Ru2VO5 (Cmcm); r2SCAN+U; ρ 5.90 g/cm^3; energy relative to the most stable decomposition products 203 meV per atom; N(EF) 0.21 per eV per atom
Ti3Ge (Fm-3m); DFT-r2SCAN; ρ 5.63 g/cm^3; cohesive energy (E_coh) 4.80 eV/atom; N(EF) 0.437 per eV per atom
BiAl3Te6 (P2_1/c); r2SCAN+rVV10; ρ 4.97 g/cm^3; energy relative to the most stable decomposition products -5 meV per atom; cohesive energy (E_coh) 3.35 eV/atom
Ni6MoO9 (R-3); r2SCAN+U; ρ 6.14 g/cm^3; energy relative to the most stable decomposition products 112 meV per atom
Ni5CuSbSe2 (I4mm); DFT-r2SCAN; ρ 8.20 g/cm^3; cohesive energy (E_coh) 4.05 eV/atom; N(EF) 0.665 per eV per atom
Mn3MoN4 (I-42m); DFT-r2SCAN; ρ 5.36 g/cm^3; energy relative to the most stable decomposition products 16 meV per atom; cohesive energy (E_coh) 4.91 eV/atom
Bi2CuCoO6 (I4/m); r2SCAN+U+rVV10; ρ 9.32 g/cm^3; energy relative to the most stable decomposition products 132 meV per atom
Cr3ZnB (P-4m2); DFT-r2SCAN; ρ 6.83 g/cm^3; energy relative to the most stable decomposition products 62 meV per atom; cohesive energy (E_coh) 3.77 eV/atom; N(EF) 0.33 per eV per atom
LuCuO3 (P2_1/c); r2SCAN+U; ρ 8.02 g/cm^3
LaAg3SnO5 (P1); r2SCAN+rVV10; ρ 7.30 g/cm^3; energy relative to the most stable decomposition products 45 meV per atom; cohesive energy (E_coh) 4.76 eV/atom
ordered Mn3Ge0.5Si0.5 (P4/mmm); DFT-r2SCAN; ρ 7.19 g/cm^3; energy relative to the most stable decomposition products 0 meV per atom; cohesive energy (E_coh) 3.71 eV/atom; N(EF) 0.43 per eV per atom
V4O5 (P4_1); r2SCAN+U; ρ 4.99 g/cm^3; energy relative to the most stable decomposition products 31 meV per atom
LiBa3RuNb4O15 (Cm); DFT-r2SCAN; ρ 5.92 g/cm^3; energy relative to the most stable decomposition products 48 meV per atom; cohesive energy (E_coh) 6.27 eV/atom
Zn5Fe18O32 (I-4); r2SCAN+U; ρ 5.07 g/cm^3; energy relative to the most stable decomposition products 35 meV per atom
CsGe (P-43n); DFT-r2SCAN; ρ 4.19 g/cm^3; energy relative to the most stable decomposition products -164 meV per atom; cohesive energy (E_coh) 2.60 eV/atom; vs experimental value: density 4.28 g/cm³ (cubic)
MgNb2Si (P-1); DFT-r2SCAN; ρ 5.56 g/cm^3; energy relative to the most stable decomposition products 70 meV per atom; cohesive energy (E_coh) 5.23 eV/atom; N(EF) 0.54 per eV per atom
Cu5InO4 (P2/c); DFT-r2SCAN; ρ 6.44 g/cm^3; energy relative to the most stable decomposition products 83 meV per atom; cohesive energy (E_coh) 4.09 eV/atom
ScGa2N3 (C2/m), no spin; DFT-r2SCAN; ρ 6.22 g/cm^3; cohesive energy (E_coh) 4.83 eV/atom
SrIr5Ge3 (Pnma); DFT-r2SCAN; ρ 14.20 g/cm^3; energy relative to the most stable decomposition products 52 meV per atom; cohesive energy (E_coh) 5.87 eV/atom; N(EF) 0.28 per eV per atom
TaCo2As3 (P63/mmc); r2SCAN+rVV10; ρ 9.88 g/cm^3; energy relative to the most stable decomposition products 67 meV per atom; cohesive energy (E_coh) 4.91 eV/atom; N(EF) 0.51 per eV per atom
In2O (P4/nmm); DFT-r2SCAN; ρ 6.45 g/cm^3; cohesive energy (E_coh) 3.56 eV/atom; N(EF) 0.15 per eV per atom; vs experimental value: In2O (phase not stated): density 6.99 g/cm³
Ra2BaIrO6 (R-3); DFT-r2SCAN; ρ 8.38 g/cm^3; energy relative to the most stable decomposition products -32 meV per atom; cohesive energy (E_coh) 5.07 eV/atom
Mg2CrO4 (Pbcm); DFT-r2SCAN; ρ 3.88 g/cm^3; energy relative to the most stable decomposition products 244 meV per atom; cohesive energy (E_coh) 5.03 eV/atom
FeCoAl4 (C2/m); DFT-r2SCAN; ρ 4.90 g/cm^3; energy relative to the most stable decomposition products 11 meV per atom; cohesive energy (E_coh) 4.29 eV/atom; N(EF) 0.15 per eV per atom
LiSc2GaH2 (P6_3/mmc); DFT-PBEsol; ρ 3.47 g/cm^3; energy relative to the most stable decomposition products 267 meV per atom; N(EF) 0.85 per eV per atom
SrPbYTaO6 (P4_2/n); DFT-r2SCAN; ρ 7.68 g/cm^3; cohesive energy (E_coh) 6.39 eV/atom
Cu2Be2O5 (Pm); DFT-r2SCAN; ρ 4.46 g/cm^3; energy relative to the most stable decomposition products 61 meV per atom; cohesive energy (E_coh) 4.90 eV/atom; N(EF) 0.08 per eV per atom
La4O5 (P-3m1); r2SCAN+rVV10; ρ 6.07 g/cm^3; energy relative to the most stable decomposition products 49 meV per atom; cohesive energy (E_coh) 6.88 eV/atom
Ge3Se7 (Cc); r2SCAN+rVV10; ρ 4.69 g/cm^3; energy relative to the most stable decomposition products 72 meV per atom; cohesive energy (E_coh) 3.31 eV/atom; vs experimental value: Ge0.30Se0.70 (alloy, amorphous): density 4.34 g/cm³
Sr3Co2Ni4P6 (Immm); DFT-r2SCAN; ρ 5.30 g/cm^3; energy relative to the most stable decomposition products 10 meV per atom; cohesive energy (E_coh) 4.44 eV/atom; N(EF) 0.60 per eV per atom
hexagonal antiperovskite Ba3BiN; r2SCAN+rVV10; ρ 6.28 g/cm^3; energy relative to the most stable decomposition products -144 meV per atom; cohesive energy (E_coh) 3.88 eV/atom
AgNiFeSnO5 (Cmc2_1); r2SCAN+U; ρ 6.86 g/cm^3; energy relative to the most stable decomposition products 123 meV per atom